First-principles data

With r²SCAN+rVV10, we obtain for the (103) surface of zirconium tin oxide Zr3SnO8 (space group I-42m, #121) a surface energy γ of 1.89 J m⁻².